Simulation summary

We ran r²SCAN on a Ga atom (bonded to 4 O; 3.28 Å from the defect) at an O vacancy holding one H (charge -1; as H on metal; the missing O was bonded to 1 In, 1 Ga and 2 Zn; nearest metals Zn at 1.9 Å, Zn at 2.1 Å, In at 2.7 Å, Ga at 2.7 Å and Zn at 3.1 Å) in amorphous InGaZnO4 (remark: not checked against measurements; a learned potential made the glass; metals trap two of the electrons, and in HSE06 such forms are almost never as stable as charge +1; without the cell's charged background, about 0.2 eV higher per unit of positive charge; with the core hole its sign may differ) and found that its Ga 1s XPS binding energy shift (initial-state approximation) referenced to the mean of all Ga sites in the defect-free film is -0.18 eV and its Ga 1s binding energy shift in the initial-state approximation, relative to the same atom without the defect is -0.20 eV.